Ag3Cu3P2S8 in P1, interstitial C / r2SCAN, against HSE06's band edges / donor ionization energy 1.79 eV / acceptor ionization energy 1.74 eV / energy separation between the deepest defect level and the nearest band edge 0.60 eV
Co13Pt3 in P-6m2, S_i / DFT-r2SCAN / binding energy of an extra sulfur atom to the host lattice -1.15 eV / change in cell volume induced by one extra sulfur atom 16.5 Å3 / difference in total cell magnetic moment (with minus without one interstitial S atom) -0.53 μB